First-principles data

| formula | space group | system | theory | electronic DOS in a window of about ±0.4 eV centered on the Fermi energy [states/eV per atom] |
|---|---|---|---|---|
| CaCu₈As₄ | No. 87 | neutral copper self-interstitial (Cuᵢ), 26-atom cell | r2SCAN meta-GGA | 0.262 |
| Sb₃Te₂Se₂ | No. 12 | sulfur on the tellurium site (STe), 12.5% S | DFT (PBEsol) | 0.371 |